First-principles data

compound & space group & method & remark & mixing energy relative to CoPdNi$_{3}$ and MnPdNi$_{3}$ in the R3m structure [meV/atom] \\
\hline
MnCo$_{2}$Pd$_{3}$Ni$_{9}$ & No. 8 & r²SCAN & doubtful: it includes the strain energy of another functional's geometry & -27.52 \\